Computed values

rearranged form of amorphous Al2O3 with F, recoil ejection of AlF from the surface, kick along the outward normal to the group AlF as a whole, which has 3 Al-O bonds to the surface and whose Al lies 1.40 Å below the highest atom, 1.11 nm² cell at 0 K, one trajectory after a recoil of 18.28 eV | r2SCAN molecular dynamics (remark: a learned potential made the glass) | rise of the AlF (at 62.06 fs): 3.51 Å | rise of the AlF (at 76.72 fs): 4.00 Å